Simulation summary

DFT-r2SCAN predicts that MgSr₂Te₃ (space group P3̄m1) has an effective mass of electrons of 0.37 m0.
r2SCAN+D3(BJ) gives Al₂GaAs₃ (space group P3m1) ((0001) biaxial strain, ε = +3.6%) an effective mass of electrons of 0.12 m0.
DFT (LDA) predicts that C₈H₇ClO₂Ru (space group P1̄) (remark: doubtful) has an effective mass of electrons of 2.86 m0.
r2SCAN+D3(BJ) predicts that CN₆O (space group Pnma) ((001) biaxial strain, ε = +1.5%) (remark: doubtful) has an effective mass of electrons of 3.15 m0.